Computed values

gaseous Hf(GeH3)Cl3⁻, doublet, anion of: trichloro(germyl)hafnium / ωB97X-D3(BJ) / largest Cl-Hf-Ge angle 131 degrees